Computed values

[HSE06] MgO in Fm-3m, Au on Mg's site, charge +1, spin 1, about Oh symmetry, nucleus: O with 5 Mg at 2.09 to 2.14 Å and 1 Au at 2.17 Å, 2.17 Å from the atom with the most spin, mean of 6 alike: ¹⁷O A_iso = -33.5 MHz, A_dip(¹⁷O) (A∥ = A_iso + 2A_dip) = -15.1 MHz, CQ(¹⁷O) = -4.95 MHz, quadrupole asymmetry parameter = 0.00, net spin within the atom's Voronoi cell = 0.170 electrons, Ns↑ − Ns↓ in the atom's PAW sphere = 0.009 electrons
[r2SCAN molecular dynamics] hydrogen-terminated silicon (110) surface with one H on each topmost atom, one impact of a neutral 25 eV Ar atom, incident along the surface normal, on a trajectory passing 1.30 Å from the H atom 1.2 Å above the top and 1.31 Å from the Si atom at the top, substrate at 0 K, depth measured down from the topmost host atom, negative above it (remark: one trajectory, not a mean): ΔPE at 1.2 fs = -0.01 eV, ΔPE at 7.1 fs = 0.11 eV, ΔPE at 13.1 fs = 0.82 eV, ΔPE at 19.2 fs = 2.38 eV, ΔPE at 25.9 fs = 6.13 eV, ΔPE at 34.1 fs = 9.17 eV
[r2SCAN+rVV10] sphalerite-type ZnS(110) with a 2:1 mix of molecular and dissociated (SH + H) H₂S, totaling one molecule per surface Zn, band of the less bonded S-H stretch of hydrogen-bonded SH2 bonded to Zn (one mode per cell) at the reacting site before the step S-H* + HfCl4 → S-HfCl3* + HCl, supercell cross-section 1.2 nm²: mean internuclear distance r of the bonds taking part in the stretch = 1.363 Å, Cartesian interatomic force constant along the bond = 21.0 eV/Å², H···S H-bond distance = 2.53 Å
[LAK on r2SCAN geometries] amorphous In-Ga-Zn-O (In:Ga:Zn = 3:1:2), H atom (neighbours Zn at 1.74 Å (which has 4 O), In at 1.75 Å (4 O); nearest O at 2.24 and 2.38 Å) at interstitial H (charge -1; as H on metal; nearest metals Zn at 1.7 Å, In at 1.8 Å, In at 2.8 Å, In at 2.8 Å and Ga at 3.4 Å) (remark: such values missed their lab check, which had only other elements; a learned potential made the glass; usually not the lowest form at this charge): C_Q (e²qQ/h) of ²H = 0.072 MHz, η (EFG) = 0.30
[r2SCAN+rVV10] bare β-Ga2O3(010), etch step CHF3(g) → CF2 (near the surface, with no covalent bond to it) + F (on 2 Ga) + H (on 1 O) (CHF3 breaking its C-F bond), 1.37 nm² cell (remark: other bonds change too; the surface is metastable, as it has a lower form; charges from the smooth valence density): total Bader charge of the gas-derived atoms at the transition state = -0.05 e
[harmonic transition-state theory on rev-vdW-DF2] the reaction MoH2Cp2* + O* → MoH2(cyclo[CCHCHCHCH])(Cp)* + OH* on Mo(111) (remark: this method missed its lab check on barriers; an adsorbate's ring lies on the surface, and has nearly left its metal; further bonds break past the saddle): base-10 logarithm of the per-site forward rate constant in s⁻¹ at 200 °C and unit coverages = 0.7, base-10 logarithm of the per-site forward rate constant in s⁻¹ at 300 °C and unit coverages = 2.8, base-10 logarithm of the per-site forward rate constant in s⁻¹ at 400 °C and unit coverages = 4.4, log10 kb (s⁻¹ per site, unit coverages) at 300 °C = 5.5
[a mean-field microkinetic model on RPBE//rev-vdW-DF2 (worse than guessing on published processes)] thermal ALD of Cu on Cu(111) from [Cu(Me-amd)]2, then Si₂H₆, doses: 10 Pa for 2 s then 100 Pa for 10 s, with 5 s purges, Me-amd: N,N'-dimethylacetamidinate (remark: this model missed its lab check; the precursor already loosens a ligand as it lands; the model has no sink for the precursor's carbon, so any that stays limits growth; no growth of Cu, with solid Si favoured; that may be false, as this functional puts deposition too far uphill): net Cu deposition per ALD cycle at 300 °C = 0.00 atoms/nm², net Cu deposition per ALD cycle at 400 °C = 0.12 atoms/nm²
[PBE0-D3(BJ)//ωB97X-D3(BJ)] CpMo(CO)2(allyl) + SiH₂Cl₂ → CpMo(CO)2H + SiHCl₂CH₂CHCH₂ exchange in the gas phase (remark: not checked against measurements; the saddle lies below the separated products; part of the path wasn't followed, so the barrier may be higher): ΔH‡(298 K) relative to separated reactants on the singlet surface = 133.0 kJ/mol
[HSE06 on r2SCAN+rVV10 geometries] zinc blende GaN with Sr on 4.17% of the cation sites and Zr on 4.17% of the cation sites, stress-free, one quasi-random Ga44Sr2Zr2N48 cell (remark: this method missed its lab check): calculated bandgap (counting any defect levels) = 2.33 eV
[HSE06 ΔSCF] amorphous Hf0.5Zr0.5O2 on amorphous SiO2, Hf atom (bonded to 6 O at 1.98 to 2.17 Å; 4.1 Å from the defect's centre; 3.3 Å into the amorphous Hf0.5Zr0.5O2 from the interface) at interstitial H (charge +2; spin moment 1 μB; 5.0 Å into the amorphous Hf0.5Zr0.5O2 from the interface) in a stack (remark: atoms' shifts narrowly missed their lab check; one small model of the interface; the mean of any spin-split line; the frozen core made Hf's shifts 21% too large in test molecules): XPS binding-energy shift of Hf 4f from the same atom's defect-free value = 0.27 eV
[DD-PBE0 on HSE06 geometries] monoclinic zirconium dioxide, nearest-neighbor C_O–Cl_O pair, charge 0, spin 1/2, on the O site with 4 Zr at a mean 2.21 Å and the O site with 3 Zr at a mean 2.09 Å, about C1 symmetry, nucleus: Zr with 5 O at 2.06 to 2.26 Å, 1 C at 2.31 Å and 1 Cl at 2.43 Å, 2.31 Å from the atom with the most spin (remark: this charge is never the stable one): quadrupolar coupling constant of ⁹¹Zr = -25.0 MHz, net spin within the atom's Voronoi cell = 0.039 electrons
[r2SCAN+rVV10] β-Si3N4(0001) with 6.0 NH2 and 6.0 NH per nm², band of the C-C stretch of CH bonded to two C and Hf (the lower in wavenumber of 2 such; one mode per cell) at the reacting site after the step N-H* + HfCp(NMe2)3 → N-Hf(C5H5)(NMe2)2* + HNMe2, 1.5 nm² cell (remark: such values missed their lab check in r2SCAN+rVV10; the product may have lower forms): ω_harm = 1152 cm⁻¹, harmonic band position after H → D exchange = 1093 cm⁻¹
[ωB97M-V/SMD//B3LYP-D4] first intermediate in the aqueous cleavage of the Ge-Ge bond of Ge(GeH3)(OH)2-GeH3 (a cluster model of germanium) by OH⁻, 4 further explicit waters, etchant at 1 mol/L, associative path; at this point: adduct: Ge-Ge Wiberg bond order (bond to the leaving group) = 0.91, IAO net charge q(Ge) of the central atom = 0.95 e, IAO charge q(Ge) of the leaving atom = 0.21 e
[r2SCAN] an O vacancy near the interface of amorphous La2O3 on amorphous HfO2, 5.8 Å into the amorphous La2O3 from interface 2, at a site bonded to 4 La (remark: one site in one model; includes a wider rearrangement of the stack; not converged with the cell's size; a lower structure may be missing; the same calculation in HSE06 missed its lab check): +2/+1 CTL referenced to the VBM of amorphous La₂O₃ = 2.60 eV
[r2SCAN on r2SCAN+rVV10 geometries] fluorinated monoclinic HfO2(-111), with 18.3 F per nm², surface Hf atom (bonded to 3 O and 5 F, and to N of the adsorbate; 1.6 Å below the adsorbate-free surface's top heavy atom) beside intact adsorbed Zr(NMe2)4, coverage 0.76 per nm² (remark: the surface is metastable, as it has a lower form; a bond of the surface opens; less sure, as electrons probably drifted into a level that the hole pulls down): final-state partial charge on Hf from Bader analysis, including the charge of the core hole = 2.79 e
[collision-limit rate theory on ωB97M-V//ωB97X-D3(BJ)] gas-phase protolysis Cu(hfac)(vtms) + N2H4 → Cu(NH2NH)(vtms) + Hhfac, Hhfac: hexafluoroacetylacetone (enol), hfac: hexafluoroacetylacetonate, vtms: vinyltrimethylsilane, SiC5H12 (remark: this method missed its lab check on rates; no saddle was found, and the real rate may be far lower): log10 of an upper bound on the fraction of collisions that lead to reaction at 100 °C in the high-pressure limit = -21.3, log10 of an upper bound on the fraction of collisions that lead to reaction at 200 °C in the high-pressure limit = -16.5, log10 of an upper bound on the fraction of collisions that lead to reaction at 300 °C in the high-pressure limit = -13.3, log10 of an upper bound on the fraction of collisions that lead to reaction at 400 °C in the high-pressure limit = -11.1
[r2SCAN] MoC in P-6m2, Rh on C's site: q_Bader(Rh) = -0.56 e, Rh magnetic moment = 0 μ_B, relaxation volume = 13.9 Å³, shortest rhodium-molybdenum distance = 2.29 Å, shortest rhodium-carbon distance = 2.40 Å
[rev-vdW-DF2] pristine Rh(111), ordered monolayer of the phosphonic acid C4H11O3P (R-PO(OH)2 → RPO3H* + ½ H2, R = butyl), 1-molecule cell, 4.02 molecules/nm² (remark: this kind of calculation missed its lab check; such changes were mostly too negative): ΔWF upon coating = -1.67 eV
[RPBE on r2SCAN geometries] Ti2CN in I41/amd, Sn migration by the vacancy mechanism, an ordered alloy, on Ti's site, paired with a vacancy of Ti (remark: the same calculation in r2SCAN missed its lab check; diffusion in real samples may be far faster): activation energy for diffusion including the vacancy formation energy relative to bulk titanium = 8.95 eV
[PBE0-D3(BJ) on r2SCAN+rVV10 geometries] glassy Nb₂O₅, reaction Nb-O + NH3 → Nb-NH2 + H-O of one molecule with one Nb-O bond, scission of a representative 2.05 Å bond, with 7 O around the attacked niobium and 2 Nb subtending 110° at the leaving oxygen (remark: not checked against measurements; a learned potential made the glass; other bonds change too; the search is unsure in glasses with a metal): encounter complex energy relative to the infinitely separated molecule and glass = -0.58 eV
[HSE06-D3(BJ)] α-cristobalite SiO₂(101) surface with 4.9 single silanol groups per nm², band of the symmetric N-H stretch of NH2 bonded to Hf (one mode per cell) at the reacting site after the step O-HfBr3* + NH3 → O-HfBr2(NH2)* + HBr (earlier: HfBr4 binds at O-H and loses Br as HBr), supercell cross-section 1.6 nm² (remark: not checked against measurements; the product may have lower forms): infrared intensity I⊥ (per cell, field perpendicular to the surface plane) = 1.8 km/mol
[r2SCAN] an extra Ni atom in amorphous Hf2Si2O5N2, charge 0, mean over cells' lowest sites (remark: a learned potential made the glass): net atomic charge of Ni from Bader analysis = 0.17 e, total spin moment M_tot = 0.0 μ_B
[rev-vdW-DF2] cyclo[CH(SiH₃)CHCHCHCH] on Ni/Si-terminated NiSi(010) (b < a < c) (remark: this method missed its lab check): adsorption energy ΔE_ads (exothermic negative) = -2.68 eV, formation energy relative to SiH₄(g), CH₄(g) and H₂(g) = 3.31 eV
[HSE06 on r2SCAN geometries] cubic indium phosphide in #216, interstitial Cu at the In core of the 60° perfect dislocation, Burgers vector 1/2⟨110⟩, line along ⟨110⟩, glide plane (111), core structure: glide set, with a 5/7 ring and a single period, one defect per 16.7 Å of line (remark: the same calculation in r2SCAN missed its lab check in Si; includes the potential of a charged line, which depends on the cell): dislocation binding energy of the defect with charge +1, positive if attractive = 0.08 eV
[DD-PBE0 on HSE06 geometries] wurtzite AlN in P63mc, Mg on Al's site next to Mg on Al's site, charge 0, spin 1, about Cs symmetry, nucleus: Al with 4 N at 1.89 to 1.90 Å, 5.76 Å from the atom with the most spin (remark: the isotropic part lacks core polarization): isotropic ²⁷Al HFCC = 4.33 MHz, axial part b of the aluminum-27 hyperfine interaction (A∥ = A_iso + 2b) = 0.26 MHz
[RPBE//rev-vdW-DF2] the reaction Hf(NH2)I3* → HfI3* + NH2* on Hf/N-terminated HfN(100): barrier height from the adsorbed reactant to the transition state = 1.43 eV
[r2SCAN on a learned potential's geometries] an extra Cl atom in amorphous Ta4N, mean over cells (remark: a learned potential made the glass; too high, as those sites weren't relaxed in DFT): median site energy of the other sites relative to the most stable site = 2.88 eV
[rev-vdW-DF2] AlH(CH₃)₂* on Al/Ir-terminated IrAl(110) precovered with 2.9 CH₂CHCH₂/nm², cell cross-section 1.02 nm^2: adsorbate net charge from Bader charge analysis = 0.36 e, ΔΦ (after minus before adsorption) = 0.25 eV, largest harmonic frequency of the adsorbed species = 3006 cm⁻¹
[ωB97M-V/SMD//B3LYP-D4] H₃O⁺-assisted B–O bond scission by aqueous H₃PO₄ in the BF₂–OSi(OH)₃ cluster model of borosilicate glass, associative reaction path, 1 M etchant as a preformed complex, 3 added explicit waters (remark: this method missed its lab check): ΔGPC relative to isolated reactants (T = 25 °C) = -6.5 kJ/mol
[harmonic transition-state theory on rev-vdW-DF2] Si₂H₆(ads) → 2 SiH₃(ads) on NbSi₂(101̄2) (Si-terminated) with a preadsorbed I coverage of 5.2 nm⁻², cell cross-section 1.53 nm^2 (remark: this method missed its lab check on clean surfaces' barriers; the surface itself rearranges; an adsorbed state may be short-lived; the layer rearranges into a higher form than its reference, and a lower one may exist; no saddle, and the path may rise further): log10 k_fwd (s⁻¹) at 200 °C = -6.0, log10 k_fwd (s⁻¹) at 300 °C = -3.2, log10 k_fwd (s⁻¹) at 400 °C = -1.2
[LDA] wurtzite ZnS doped with 16.7% Mg on the cation sites, 0 GPa, one Zn₄₀Mg₈S₄₈ quasirandom supercell, spatially uniform +P to −P switching through P6_3/mmc: spontaneous polarization Ps (half the switched charge along c) = 64.4 μC/cm²
[harmonic transition-state theory on rev-vdW-DF2] dissociation of adsorbed H₂O₂ into 2 adsorbed OH on Ir(111) at a Cp precoverage of 1.9 nm⁻², cell cross-section 1.61 nm^2 (remark: this method missed its lab check on clean surfaces' barriers; the layer has a lower arrangement that the search missed): log10 k_fwd (s⁻¹) at 200 °C = 12.7, log10 k_fwd (s⁻¹) at 300 °C = 12.8, log10 k_fwd (s⁻¹) at 400 °C = 12.8, log10 kb (s⁻¹ per site, unit coverages) at 300 °C = -9.3